First-principles data

1. clean (0001) facet of Ru, reaction C3H8ClSi* + H2O → SiMe3Cl + OH* at a full inhibitor layer of chlorotrimethylsilane (bound by SiMe3Cl → SiC3H8Cl* + ½ H2; 1.9 per nm²), 1.57 nm² cell: rev-vdW-DF2//r2SCAN+rVV10 (remark: r2SCAN+rVV10 missed its lab check on layers' densities and losses; a barrierless path may exist; other bonds change too; some of the layer's molecules broke further as it was packed; the reference surface relaxed to a lower form; the surface rearranged as it relaxed) largest barrier from any local minimum along the path 0.60 eV
2. amorphous WO3 with 4.1 OH per nm² (a model of tungsten's native oxide), reaction O-H* + Ru(PhEt)(Et-chd) → O-Ru(Et-chd)(PhEt·H)* (Ru(PhEt)(Et-chd) = (1-ethyl-1,4-cyclohexadiene)(ethylbenzene)ruthenium), 1.46 nm² cell: HSE06-D3(BJ)//r2SCAN+rVV10 (remark: r2SCAN+rVV10 missed its lab check on barriers; a lower path may exist; one patch of a glass that a learned potential made) largest barrier from any local minimum along the path 1.18 eV
3. amorphous Si3N4 film surface with NH2 and NH site densities of 4.3 and 4.3 nm⁻², respectively, reaction C4H11N* → C4H8 + H2N* + H* at a full inhibitor layer of butylamine (bound by BuNH2 → C4H11N*; 1.7 per nm²), 1.16 nm² cell: ωB97M-V//r2SCAN+rVV10 (remark: r2SCAN+rVV10 missed its lab check on layers' densities and losses; its edge-sharing tetrahedra may be unusually reactive; one patch of a glass that a learned potential made; other bonds change too; the slab has a lower form) largest barrier from any local minimum along the path 1.70 eV, E_des of the gaseous product 0.53 eV